MACE-MPA-0 (machine-learned potential) gives BiPdLaSb in P4/nmm, no. 129 (lattice fixed to that of LaAgBiSb) (remark: without LO-TO splitting) a highest phonon wavenumber at q = 0 (without LO–TO splitting) of 127 cm⁻¹.
GFN1-xTB (tight binding) predicts that In$_4$P$_2$AsSb in P-4m2, no. 115 (at 6 GPa) (remark: without LO-TO splitting) has a highest phonon wavenumber at q = 0 (without LO–TO splitting) of 383 cm⁻¹.
DFT (r2SCAN) gives ordered Mg$_{0.5}$Hg$_{0.5}$Se in P3m1, no. 156 (remark: without LO-TO splitting) a highest phonon wavenumber at q = 0 (without LO–TO splitting) of 270 cm⁻¹.
AM05 gives half-Heusler PtMgSb (remark: without LO-TO splitting) a highest phonon wavenumber at q = 0 (without LO–TO splitting) of 242 cm⁻¹.